Simulation summary

HSE06 hybrid DFT gives monoclinic AlAgSSe(010) (space group Cc, No. 9) (12.2 Å thick) a conduction band minimum below the vacuum level of 3.72 eV.

DFT (PBEsol) gives a Ga dopant on a C site (site 2 of 4) in monoclinic SnGe7C4 (space group Cm, No. 8) (12.5% Ga doping) a cell length a of 13.62 Å, a cell length b of 3.510 Å, a c-axis lattice parameter of 8.724 Å, an average distance from the dopant site to its 4 nearest neighbors of 2.331 Å and a relative change in volume per atom of 4.857 %.